DFT results

According to r2SCAN meta-GGA, Ru₂MnSe₅ (Cmc2₁) has a density of 7.43 g/cm³, an energy above competing phases of 56 meV/atom and a cohesive energy of 4.13 eV/atom.
At the r²SCAN+rVV10 level, GeTeS4 (C2) shows a density of 3.55 g/cm³, an energy above competing phases of 128 meV/atom and a cohesive energy of 3.22 eV/atom.
At the r²SCAN+U level, orthorhombic CaVO3 (Pnma) shows a density of 4.29 g/cm³ and an energy above competing phases of -3 meV/atom. Experimentally, CaVO3 (Pnma) has a density of 4.291 g/cm³ (perovskite type, X-ray cell volume).
At the r2SCAN meta-GGA level, Sc2Mn3Si (C2) shows a density of 4.76 g/cm³, an energy above competing phases of 47 meV/atom, a cohesive energy of 4.10 eV/atom and a states at Fermi level of 0.77 per eV per atom.
According to r2SCAN meta-GGA, NiFeCr₃SiC (F4̄3m) has a density of 6.77 g/cm³, an energy above competing phases of 35 meV/atom, a cohesive energy of 4.73 eV/atom and a states at Fermi level of 0.65 per eV per atom.
At the r2SCAN meta-GGA level, Pt₃NiCoMo₂ (Cm) shows a density of 15.20 g/cm³, an energy above competing phases of 15 meV/atom, a cohesive energy of 5.64 eV/atom and a states at Fermi level of 0.67 per eV per atom.
According to r2SCAN meta-GGA, WHf₃N₆ (Pmn2₁) has a density of 12.64 g/cm³, an energy above competing phases of 157 meV/atom, a cohesive energy of 6.90 eV/atom and a states at Fermi level of 0.06 per eV per atom.
According to r²SCAN+U+rVV10, GaCu₂O₄ (Imma) has a density of 6.16 g/cm³ and an energy above competing phases of 74 meV/atom.
At the r2SCAN meta-GGA level, Al₂Au₂Sc (C2/m) (spin-restricted) shows a density of 9.31 g/cm³, a cohesive energy of 4.27 eV/atom and a states at Fermi level of 0.334 per eV per atom.
At the PBE0 level, LiLuHf3Si4O16 (P1) shows a density of 6.71 g/cm³.
At the r²SCAN+rVV10 level, HfLaSbO₅ (Pca2₁) shows a density of 7.33 g/cm³, an energy above competing phases of 97 meV/atom and a cohesive energy of 6.54 eV/atom.
At the r²SCAN+U level, Mo₂Ga₂FeLiO₈ (Cm) shows a density of 5.70 g/cm³.